First-principles data

formula & system & theory & remark & binding energy of occupied level 19 (counted from the highest, with levels of like energy grouped) [eV] & binding energy of occupied level 20 (counted from the highest, with levels of like energy grouped) [eV] & binding energy of occupied level 21 (counted from the highest, with levels of like energy grouped) [eV] & binding energy of occupied level 22 (counted from the highest, with levels of like energy grouped) [eV] & binding energy of occupied level 23 (counted from the highest, with levels of like energy grouped) [eV] & binding energy of occupied level 24 (counted from the highest, with levels of like energy grouped) [eV] \\
\hline
gaseous dmap & name: 1-dimethylamino-2-propoxyl radical & G0W0@ωB97X-D3(BJ)//ωB97X-D3(BJ) & not checked against measurements & 16.8 & 18.9 & 20.2 & 23.0 & 24.2 & 28.8 \\